Simulation summary

With PBEsol+U, we obtain for SrCaTi2O6 [Fm-3m] (remark: doubtful: the cell and its end members may not have kept one structure) an enthalpy of mixing ΔH$_{mix}$ from the Pm$\bar{3}$m end members SrTiO$_3$ and CaTiO$_3$ of 2.347 meV/atom.